Calculated properties

| crystal | symmetry | system | functional | result |
|---|---|---|---|---|
| Mn2Al | I4/mmm, No. 139 | biaxial ε∥ = -0.5%, (110) plane | hybrid DFT (HSE06) | DOS near EF (about ±0.2 eV) 0.768 states/eV per atom; average band velocity magnitude at EF 3.227 10⁵ m/s; strain energy Es 0.381 meV/atom; mean in-plane stress (negative in compression) -1.681 GPa |
| A15 Mo3Ge | Pm-3n, No. 223 | at p = 3 GPa | LAK | DOS near EF (about ±0.2 eV) 0.475 states/eV per atom |
| VNi5 | C2/m, No. 12 | using the TiNi5 cell parameters | hybrid DFT (HSE06) | DOS near EF (about ±0.2 eV) 0.529 states/eV per atom |
| Ca2Au2Ga3Al | Cm | - | DFT (PBEsol) | DOS near EF (about ±0.2 eV) 0.309 states/eV per atom |